r2SCAN+rVV10 predicts that Nb4Co5Sb5 in I-4 has a density of 8.39 g/cm³, an energy above competing phases of -135 meV/atom and a cohesive energy of 5.08 eV/atom.
r2SCAN+rVV10 predicts that C4GeSi3 in P-43m, No. 215 has a density of 3.99 g/cm³, an energy above competing phases of 90 meV/atom and a cohesive energy of 6.32 eV/atom.
r2SCAN predicts that Li3LuO3 in P2_1/m, No. 11 has a density of 5.74 g/cm³, an energy above competing phases of 38 meV/atom and a cohesive energy of 5.12 eV/atom.
PBEsol predicts that MnRh2SbZn in P4/nmm, No. 129 has a density of 9.53 g/cm³ and a states at Fermi level of 0.49 per eV per atom.
r2SCAN gives CuPd4Y in I4/mmm, No. 139 a density of 10.07 g/cm³, an energy above competing phases of 4 meV/atom, a cohesive energy of 4.70 eV/atom and a states at Fermi level of 0.31 per eV per atom.
r2SCAN+rVV10 gives HgRb2Se in Fm-3m, No. 225 a density of 5.51 g/cm³ and a cohesive energy of 2.19 eV/atom.
r2SCAN+rVV10 predicts that Be2Te3Zn in Cc, No. 9 has a density of 5.34 g/cm³, an energy above competing phases of 9 meV/atom and a cohesive energy of 3.30 eV/atom.
Measurements on Fe4Si2Zr (P42/mnm) find a density of 6.63 g/cm³. r2SCAN predicts that Fe4Si2Zr in Pnnm, No. 58 has a density of 6.55 g/cm³, an energy above competing phases of 17 meV/atom, a cohesive energy of 5.22 eV/atom and a states at Fermi level of 0.53 per eV per atom.
As measured, Mn2B (Fddd) has a density of 7.19 g/cm³ (orthorhombic, FeCrB type, single crystal, X-ray diffraction). r2SCAN gives orthorhombic Mn2B in Fddd a density of 7.29 g/cm³, an energy above competing phases of 37 meV/atom, a cohesive energy of 4.49 eV/atom and a states at Fermi level of 0.22 per eV per atom.
r2SCAN predicts that InNa3O8V2 in Pnnm, No. 58 has a density of 3.75 g/cm³, an energy above competing phases of 7 meV/atom and a cohesive energy of 5.05 eV/atom.
r2SCAN predicts that C3La2Ta2 in C2/m, No. 12 has a density of 9.00 g/cm³, an energy above competing phases of 80 meV/atom, a cohesive energy of 7.07 eV/atom and a states at Fermi level of 0.44 per eV per atom.
In experiments on S2W (tungstenite, P63/mmc), the density is 7.7325 g/cm³ (X-ray). vdW-DF3-opt2 gives S2W in P-62c, No. 190 a density of 7.36 g/cm³ and an energy above competing phases of 14 meV/atom.
r2SCAN+rVV10 gives Ba3(O2)7 in C2/m a density of 3.79 g/cm³, an energy above competing phases of 30 meV/atom and a cohesive energy of 3.89 eV/atom.
r2SCAN predicts that AlLi3Sb2 in I-42d, No. 122 has a density of 3.59 g/cm³, an energy above competing phases of -17 meV/atom and a cohesive energy of 2.84 eV/atom.
r2SCAN predicts that AuF2O2Ta in Cmmm, No. 65 has a density of 7.85 g/cm³, an energy above competing phases of 176 meV/atom and a cohesive energy of 5.50 eV/atom.
r2SCAN predicts that IrSi2 in Cmce has a density of 9.36 g/cm³, an energy above competing phases of 73 meV/atom, a cohesive energy of 6.01 eV/atom and a states at Fermi level of 0.16 per eV per atom.
r2SCAN predicts that NiPbPt2Sb2 in P6_3/mmc, No. 194 has a density of 12.41 g/cm³, an energy above competing phases of 35 meV/atom, a cohesive energy of 4.32 eV/atom and a states at Fermi level of 0.50 per eV per atom.
r2SCAN+U gives O9ScV3 in P-1, No. 2 a density of 3.72 g/cm³ and an energy above competing phases of 30 meV/atom.
r2SCAN predicts that Mg2RuTa in P4/nmm, No. 129 has a density of 7.56 g/cm³, an energy above competing phases of -12 meV/atom, a cohesive energy of 4.68 eV/atom and a states at Fermi level of 0.37 per eV per atom.
r2SCAN gives GeNi6Si in P4/mmm, No. 123 a density of 8.78 g/cm³, an energy above competing phases of 0 meV/atom, a cohesive energy of 4.90 eV/atom and a states at Fermi level of 0.52 per eV per atom.
r2SCAN predicts that MgPd2Sn in Fm-3m, No. 225 has a density of 8.85 g/cm³, an energy above competing phases of -18 meV/atom, a cohesive energy of 3.95 eV/atom and a states at Fermi level of 0.33 per eV per atom.
r2SCAN predicts that La3Mg3Ru2 in C2/m has a density of 5.57 g/cm³, an energy above competing phases of 45 meV/atom, a cohesive energy of 3.89 eV/atom and a states at Fermi level of 0.80 per eV per atom.
r2SCAN predicts that CTe3Zr5 in Pmm2, No. 25 has a density of 7.20 g/cm³, an energy above competing phases of 134 meV/atom, a cohesive energy of 5.59 eV/atom and a states at Fermi level of 0.50 per eV per atom.
r2SCAN gives AlCaLiN2 in P2_1/c, No. 14 a density of 2.98 g/cm³, an energy above competing phases of -23 meV/atom and a cohesive energy of 4.59 eV/atom.
r2SCAN+rVV10 gives Y2Zr5O12S in P21/m a density of 5.74 g/cm³, an energy above competing phases of 38 meV/atom and a cohesive energy of 7.50 eV/atom.
r2SCAN predicts that LaMg2N4Ta in I-42m, No. 121 has a density of 6.31 g/cm³, an energy above competing phases of 40 meV/atom and a cohesive energy of 5.64 eV/atom.
r2SCAN predicts that Co45N8Pt15 in P-3m1, No. 164 has a density of 12.28 g/cm³, an energy above competing phases of 89 meV/atom, a cohesive energy of 4.96 eV/atom and a states at Fermi level of 0.74 per eV per atom.
r2SCAN+rVV10 gives N4Si2Ti in P-3m1, No. 164 a density of 3.73 g/cm³, an energy above competing phases of 99 meV/atom and a cohesive energy of 6.20 eV/atom.
r2SCAN gives AlLu2Ni in Fm-3m, No. 225 a density of 9.10 g/cm³, an energy above competing phases of 138 meV/atom, a cohesive energy of 4.59 eV/atom and a states at Fermi level of 0.45 per eV per atom.
r2SCAN gives Nb3O6Y in P6_322, No. 182 a density of 6.03 g/cm³, an energy above competing phases of -25 meV/atom and a cohesive energy of 7.04 eV/atom.
r2SCAN predicts that Al2MgNa2O12P2Si in I4_1/acd, No. 142 has a density of 3.50 g/cm³, an energy above competing phases of 28 meV/atom and a cohesive energy of 5.66 eV/atom.
r2SCAN gives Cs2GaAlSe4 in C2 a density of 4.03 g/cm³, an energy above competing phases of 8 meV/atom and a cohesive energy of 3.52 eV/atom.